Computed values

[PBEsol] BaHgP (P63/mmc): ρ = 7.525 g/cm3, avg. NN distance r_NN = 2.895 Å, unit cell dimension a = 4.505 Å, cell length c = 9.262 Å, mean Hg-site bond distance (CN = 3) = 2.601 Å
[rev-vdW-DF2] HfSSe5Sn2 (P3m1, trigonal), [1-100] axis strained uniaxially by +0.75%: hole effective mass (harmonic mean over directions) = 0.538 m_e, energy relative to the unstrained structure = 0.420 meV atom⁻¹, tension-positive uniaxial stress = 0.739 GPa
[PBEsol] Mg-Ti-Rh compound Mg3TiRh4 (P4/mmm, tetragonal), +3.6% [001] uniaxial strain, lateral dimensions fixed (remark: doubtful): energy relative to the unstrained structure = 10.38 meV atom⁻¹
[r2SCAN] yttrium scandium aluminum nitride YSc2Al2N5 (C2/m, monoclinic), +0.5% equibiaxial strain in (001): longest Sc–X distance (X = first-shell neighbor) = 2.336 Å, perpendicular strain ε_⊥ along the (001) normal = -0.194 %
[PBEsol+DMFT] magnesium aluminum iron sulfide Mg2Al2FeS6 (C2/m, monoclinic): largest screened d-shell local moment in the paramagnetic phase = 3.788 Bohr magnetons, largest instantaneous d-shell magnetic moment = 3.822 Bohr magnetons
[MACE-MPA-0 (machine-learned potential)] AgCa4GeN2 (Amm2, orthorhombic): shear modulus (VRH average) = 30.60 GPa, Hill Young's modulus E_H = 76.77 GPa, Poisson's ratio (Hill) = 0.254, longitudinal sound speed in the polycrystalline material = 4.964 km/s, polycrystalline transverse sound velocity = 2.849 km/s, Debye temperature from elastic constants = 345.4 K
[LDA] Au2S4SiSr (I222, orthorhombic): m_e* = 0.32 m_e
[SG4] F4HLi5 (R-3m, rhombohedral): Debye temperature from elastic constants = 758.6 K